Compound & Symmetry & Case & Method & Remark & Result \\
\hline
MnCl2(10-14) surface & - & reaction Mn(CH3COO)2* → Mn vacancy + Mn(CH3COO)2(g) at a top Mn atom (originally bonded to 5 Cl), surface area of 1.58 nm² per cell & RPBE//r2SCAN+rVV10 & not checked against measurements & E_des of the etch product 0.33 eV \\
amorphous In-Ga mixed oxide with a molar In-to-Ga ratio of 1:2 & - & In atom (bonded to 6 O at 2.11 to 2.29 Å) (the higher in coupling of 2 such), defect-free, melt-quenched sample 5 & r2SCAN with semicore states & such values missed their lab check, which had only other elements; a learned potential made the glass & ¹¹⁵In NMR quadrupolar coupling parameter C_Q 224 MHz \\
NbSi2 & P6222 & O_i–V_Nb complex & LAK + defect scattering theory & not checked against measurements; another form has nearly the same energy & average residual resistivity per at.% over crystal directions, dilute limit 69.4 μΩ cm per at.% \\
ZnInGaO4 & R3m & Mn_Zn, ordered host, defect charge +1, spin moment 4 μB per defect, carrier scattering of phonons omitted, defect density 1E20/cm³, direction-averaged & r2SCAN + T-matrix and Boltzmann transport & this method missed its lab check on dopants that give free carriers; the defect's scattering is probably a little low; leaves out scattering by the defect's spin or reorientation; the real, disordered material conducts heat much less well; probably a little high, from the phonon mesh & suppression of the phonon thermal conductivity at room temperature 9.1 %; defect contribution to the thermal resistivity at room temperature 4.2 m K/kW \\
IrO2 & P42/mnm & vacancy-assisted Ti migration, substitutional on the Ir site, paired with V_Ir & optB86b-vdW on r2SCAN geometries & not checked against measurements; a lower path may be missing; activation energies built on it missed their lab check & migration barrier Em (∥ [001]) 4.72 eV; Em (3D), upper bound 4.72 eV; energy of the highest solute–vacancy exchange transition state above the lowest-energy solute–vacancy pair 2.46 eV \\
Zr-O bond breaking by HF2⁻(aq) in ZrO2 modeled as a Zr(OH)3-OZr(OH)3 cluster & - & no explicit water beyond the model, etchant concentration 1 mol·L⁻¹, initial binding of the new group at the metal & ωB97M-V/C-PCM//B3LYP-D4 & this method missed its lab check; includes the metal's uptake of water; the metal may hold too few waters; with so few waters the separated reactants lie too high, so the etchant seems too reactive; forms with a further bridge, which can be much lower, were left out & free energy of the pre-reaction complex with respect to the isolated reactants at 25 °C -1.8 kJ/mol; Gibbs free energy difference ΔG at 25 °C of transition state 1 (Zr-F formation accompanied by H transfer) with respect to the sum of the isolated reactants -5.4 kJ/mol; free energy of intermediate 1 (bond not yet cleaved, new ligand other than water bound to the metal) at 25 °C with respect to the separated reactants -60.1 kJ/mol; Gibbs energy at 25 °C of the second transition state, where the zirconium–fluorine bond forms, referenced to infinitely separated reactants -57.8 kJ/mol; ΔG(IM2) relative to isolated reactants (bond unbroken, new metal-bound group other than H₂O, T = 25 °C) -146.3 kJ/mol; free energy of the H-transfer transition state TS3 relative to the isolated reactants at 25 °C -73.0 kJ/mol \\
the reaction AlH(CH3)2* + CuI* → AlH(CH3)2I* + Cu* on Al/Cu-terminated θ-CuAl2(101) & - & - & rev-vdW-DF2 & this method missed its lab check & transition-state energy relative to the separately adsorbed reactants 0.56 eV \\
zinc blende AlN with Mg on 25% of the cation sites and Zr on 25% of the cation sites & - & stress-free, one quasi-random Al24Mg12Zr12N48 cell & r2SCAN meta-GGA & not checked against measurements & total energy relative to the wurtzite structure -31.5 meV per formula unit \\